Within HISS, interstitial O near the interface of SiO2 on the polar faces of GaN (0.2 Å into the GaN from interface 1, the Ga face, (0001), of GaN against SiO2, bonded to 2 Ga + 1 N at charge +2, bonded to 3 Ga at charge -2) (remark: one site in one model; the same calculation in HSE06 missed its lab check) is found to have an effective correlation energy U (charge +1) of 1.15 eV, an effective correlation energy U (charge 0) of 2.06 eV and an effective correlation energy U (charge -1) of -0.51 eV.
N on O's site near the interface of amorphous SiO2 on amorphous InGaZnO4 (0.8 Å into the amorphous InGaZnO4 from interface 1, at a site bonded to 1 Ga + 1 In + 1 Si) was studied in hybrid DFT (HSE06) (remark: one site in one model; includes a wider rearrangement of the stack; this method missed its lab check), where its effective correlation energy U (charge 0) equals 0.45 eV.